Calculated properties

HSE06 ΔSCF on r2SCAN+rVV10 geometries predicts that a C atom (in C12H33HfN4; bonded to 2 H, N and C; C-N 1.45 Å, C-C 1.53 Å; one of 3 alike) of reacted Hf(NEtMe)4 (turned into C12H33HfN4 (with H from the slab, on O)) on Si(100)-2×1 surface saturated with H–Si–Si–OH dimers, all oriented the same way within a row (coverage = 0.42/nm2) (remark: not checked against measurements; other products may be lower) has a C 1s XPS peak shift in binding energy, referenced to C with bonds to 2 H, N and C in Hf(NEtMe)4 vapour of -0.58 eV.
r2SCAN ΔSCF on r2SCAN+rVV10 geometries predicts that a C atom (in a molecule with no bond to the surface; bonded to 3 H and C; one of 4 alike) of intact adsorbed SiH2(NEt2)2 on (101)-oriented α-cristobalite SiO2 with a single-silanol surface concentration of 4.9 × 10¹⁴ cm⁻² (coverage = 0.61/nm2) (remark: not checked against measurements) has a core-level C 1s binding-energy shift (relative to C bonded to 3 H and C in gaseous SiH2(NEt2)2) of 0.37 eV, an initial-state part of the C 1s shift (relative to C bonded to 3 H and C in gaseous SiH2(NEt2)2) of 0.86 eV and a final-state (screening) part of the C 1s shift (relative to C bonded to 3 H and C in gaseous SiH2(NEt2)2) of -0.49 eV.
RPBE ΔSCF on r2SCAN+rVV10 geometries gives a C atom (bonded to O and Ru, and to Cu of the surface; one of 2 alike) of intact adsorbed tricarbonyl(1,3-cyclohexadiene)ruthenium on bare (111)-oriented copper surface (coverage = 1.14/nm2) (remark: not checked against measurements; at best metastable, as a reacted form is lower) a core-level C 1s binding-energy shift (relative to C bonded to O and Ru in gaseous Ru(chd)(CO)3, after adding the adsorbate-free surface's work function) of -2.26 eV.
PBEsol ΔSCF on r2SCAN+rVV10 geometries gives a C atom (bonded to H, O and C, and to O of the surface) of intact adsorbed MeCHO on a-HfO2 (6.7 OH/nm²) (coverage = 0.84/nm2) (remark: not checked against measurements; one small patch, and a learned potential made the glass; a bond of the surface opens) a core-level C 1s binding-energy shift (relative to C bonded to H, O and C in gaseous MeCHO) of -1.70 eV.
r2SCAN ΔSCF on r2SCAN+rVV10 geometries gives a C atom (in C2F3O2; bonded to 3 F and C) of reacted CF3COOH (split into C2F3O2 (on Ir) and H (on O)) on Ir(111)-(2×2) with 0.25 ML of O in fcc sites (coverage = 0.98/nm2) (remark: not checked against measurements; other products may be lower) an EB(C 1s) + Φ(adsorbate-free surface) − EB(C 1s, C bonded to 3 F and C in CF3COOH gas) of -1.60 eV, an initial-state component of the C 1s binding-energy shift with respect to C bonded to 3 F and another C in the free CF3COOH molecule (vacuum-referenced by adding the adsorbate-free surface's work function) of 0.41 eV and a screening contribution to the C 1s binding energy shift with respect to C bound to 3 F and C in gaseous CF3COOH (adsorbate-free surface work function added) of -2.01 eV.
r2SCAN ΔSCF on r2SCAN+rVV10 geometries gives a C atom (in C13H17HfO; bonded to H, 2 C and Hf; one of 6 alike) of reacted Hf(MeCp)2Me(OMe) (split into C13H17HfO (on Ru) and CH3 (on Ru)) on bare Ru(0001) (coverage 0.63 per nm²) (remark: not checked against measurements; other products may be lower; a charge-transfer final state, so the main line may lie higher) a core-level C 1s binding-energy shift (relative to C bonded to H, 2 C and Hf in gaseous Hf(MeCp)2Me(OMe), 1.41, 1.42 and 2.49 Å from its heavy neighbours, after adding the adsorbate-free surface's work function) of -0.22 eV and a final-state (screening) part of the C 1s shift (relative to C bonded to H, 2 C and Hf in gaseous Hf(MeCp)2Me(OMe), 1.41, 1.42 and 2.49 Å from its heavy neighbours, after adding the adsorbate-free surface's work function) of -1.92 eV.
HSE06 ΔSCF on r2SCAN+rVV10 geometries gives a C atom (in C3H9Si; bonded to 3 H and Si; C-Si 1.86 Å) of the adsorbed product of the step SiMe3(NMe2) → SiMe3* + NMe2* on clean β-Si3N4(0001) slab (coverage = 0.67/nm2) (remark: not checked against measurements; the surface is metastable, as it has a lower form; the product may have lower forms) a ΔBE(C 1s) vs. C bonded to 3 H and 1 Si in Me3SiNMe2(g) of -0.52 eV.
PBEsol ΔSCF on r2SCAN geometries predicts that C on Al's site next to interstitial H in alpha-Al2O3 [R-3c] (charge 0, atom: C with 1 H at 1.04 Å and 3 O at 1.45 Å, part of the defect) (remark: such values missed their lab check; less sure, as charge may have moved towards the hole) has a C 1s BE shift referenced to the carbon-on-aluminum defect with charge +1 of -2.50 eV.
r2SCAN ΔSCF on r2SCAN+rVV10 geometries predicts that a C atom (in C2H5Zn; bonded to 3 H and C) of the adsorbed product of the step ZnEt2 → ZnEt* + Et* on bare Mo(110) (coverage 0.89 per nm²) (remark: not checked against measurements; the product may have lower forms; a charge-transfer final state, so the main line may lie higher) has a C 1s XPS chemical shift from C bound to 3 H and one C in gas-phase Zn(C2H5)2, with the work function of the surface before adsorption added of -1.40 eV and a final-state (screening) part of the C 1s shift (relative to C bonded to 3 H and C in gaseous ZnEt2, after adding the adsorbate-free surface's work function) of -1.91 eV.
r2SCAN ΔSCF on r2SCAN+rVV10 geometries predicts that a C atom (in C2H6N; bonded to 3 H and N; one of 2 alike) of the adsorbed product of the step SiMe3(NMe2) → SiMe3* + NMe2* on bare rutile TiO2(110) (coverage 0.87 per nm²) (remark: not checked against measurements; the product may have lower forms) has a ΔBE(C 1s) vs. C bonded to 3 H and 1 N in Me3SiNMe2(g) of -0.09 eV, an initial-state component of the C 1s chemical shift with respect to C with one N and 3 H neighbours in N,N-dimethyltrimethylsilylamine vapour of 1.44 eV and a final-state contribution to the C 1s core-level shift relative to C bonded to 3 H and N in gas-phase SiMe3(NMe2) of -1.53 eV.
r2SCAN ΔSCF on r2SCAN+rVV10 geometries predicts that a C atom (in CH3O; bonded to 3 H and O) of reacted MeOH (split into CH3O (on Al) and H (on N)) on clean AlN(10-10) (coverage = 1.08/nm2) (remark: not checked against measurements; other products may be lower) has a C 1s BE shift referenced to C with 3 H and one O as bonded neighbours in methanol vapour of -2.09 eV, an initial-state part of the C 1s shift (relative to C bonded to 3 H and O in gaseous MeOH) of -0.67 eV and a final-state (screening) part of the C 1s shift (relative to C bonded to 3 H and O in gaseous MeOH) of -1.42 eV.
r2SCAN ΔSCF predicts that B on C's site next to a vacancy of C in 4H-SiC [P63mc] (4H polytype, charge +1, on the C site with 4 Si at 1.89 Å, atom: C with 4 Si at 1.84 to 1.93 Å, 3.1 Å from the defect) (remark: such values missed their lab check) has a carbon 1s core-electron binding energy minus its value at the same site in the defect-free lattice of 0.64 eV, a C 1s BE shift referenced to the mean over C sites in the pristine host of 0.61 eV, an initial-state component of the carbon 1s XPS chemical shift, referenced to the same crystallographic site in the defect-free host of 0.74 eV and a core-hole screening component of the carbon 1s XPS chemical shift vs. the same crystallographic site in the defect-free crystal of -0.10 eV.
RPBE ΔSCF on r2SCAN+rVV10 geometries gives a C atom (bonded to 3 H and N; one of 4 alike) of intact adsorbed SiMe2(NMe2)2 on distorted, bare (100) slab of cubic TaN (coverage = 0.65/nm2) (remark: not checked against measurements; the thin slab distorts; the surface is metastable, as it has a lower form; partly dissociated, with a bond stretched by over 18%; the slab is probably too thin, so it may be 0.4 eV off; the hole is probably overscreened in this small cell) an EB(C 1s) + Φ(adsorbate-free surface) − EB(C 1s, C bonded to 3 H and N in SiMe2(NMe2)2 gas) of -1.60 eV.